Q: What does PBE0-D3(BJ)//ωB97X-D3(BJ) give for the post-reactive complex for RhCl(CO)2 + Ga(CH3)3 → Rh(CH3)(CO)2 + Ga(CH3)2Cl (ligand exchange, gas phase) (multiplicity: singlet) (remark: not checked against measurements)?
A: The enthalpy at 298 K relative to the separated reactants is -143.6 kJ/mol.

Q: What does PW6B95-D3(BJ)//ωB97X-D3(BJ) give for the initial complex formed between MoI4 and H2O in the gas phase before the oxidative-addition step that yields MoH(OH)I4 (spin triplet) (remark: not checked against measurements)?
A: The enthalpy at 298 K relative to the separated reactants is -43.9 kJ/mol.

Task: estimate the ωB97M-V//ωB97X-D3(BJ) result for the adduct Cu(acac)2·(CH3)2NNH2 preceding the gas-phase protolysis to Cu(CH3N(CH3)NH)(acac) + Hacac (doublet; Hacac: acetylacetone (enol), acac: acetylacetonate) (remark: not checked against measurements).
Answer: enthalpy at 298 K relative to the separated reactants -59.9 kJ/mol

Q: What does PBE0-D3(BJ)//ωB97X-D3(BJ) give for the reactant adduct in the vapor-phase ligand-exchange step WH2Cl4 + BH3 → WH3Cl3 + BH2Cl (multiplicity: singlet) (remark: not checked against measurements)?
A: The enthalpy at 298 K relative to the separated reactants is -100.3 kJ/mol.

Q: What does r2SCAN-D4//ωB97X-D3(BJ) give for the pre-reaction complex of the gas-phase protolysis MoBr4 + CH3OH → Mo(CH3O)Br3 + HBr (spin triplet) (remark: not checked against measurements)?
A: The enthalpy at 298 K relative to the separated reactants is -63.6 kJ/mol.

Q: What does r2SCAN-D4//ωB97X-D3(BJ) give for the post-reactive complex for W(CH3)6 + AlCl3 → W(CH3)5Cl + Al(CH3)Cl2 (ligand exchange, gas phase) (multiplicity: singlet) (remark: not checked against measurements)?
A: The enthalpy at 298 K relative to the separated reactants is -107.6 kJ/mol.

Task: estimate the PW6B95-D3(BJ)//ωB97X-D3(BJ) result for the reactant complex of the gas-phase abstraction Ru(C2H5)Cp(CO)2 + O → Ru(CH3CH)Cp(CO)2 + OH (spin triplet) (remark: not checked against measurements).
Answer: enthalpy at 298 K relative to the separated reactants -40.7 kJ/mol

Task: estimate the PBE0-D3(BJ)//ωB97X-D3(BJ) result for an intermediate of the gas-phase silylation Mo(CH2CHCH2)Cp(CO)2 + Si2Cl6 → Mo(SiCl3)Cp(CO)2 + SiCl3CH2CHCH2 (singlet, whose only reacting bonds are the old Mo-C and the new Mo-Si, off the path) (remark: not checked against measurements).
Answer: enthalpy at 298 K relative to the separated reactants 76.1 kJ/mol

Task: estimate the PW6B95-D3(BJ)//ωB97X-D3(BJ) result for the product complex of the gas-phase ligand exchange Ni(CH2CHCH2)Cp + Al(N(CH3)2)3 → Ni(N(CH3)2)Cp + Al(CH2CHCH2)(N(CH3)2)2 (singlet) (remark: not checked against measurements).
Answer: enthalpy at 298 K relative to the separated reactants -99.0 kJ/mol

Q: What does r2SCAN-D4//ωB97X-D3(BJ) give for the reactant complex of the gas-phase ligand exchange MoH2Cp2 + Al(N(CH3)2)3 → MoH(N(CH3)2)Cp2 + AlH(N(CH3)2)2 (multiplicity: singlet) (remark: not checked against measurements)?
A: The enthalpy at 298 K relative to the separated reactants is -51.3 kJ/mol.

Task: estimate the PW6B95-D3(BJ)//ωB97X-D3(BJ) result for the reactant complex of the gas-phase ligand exchange Ni(acac)2 + SiH3N(CH3)2 → Ni(N(CH3)2)(acac) + SiH3OC(CH3)(CHC(CH3)(O)) (triplet; acac: acetylacetonate) (remark: not checked against measurements; a ground state's spin is unsure).
Answer: enthalpy at 298 K relative to the separated reactants -71.1 kJ/mol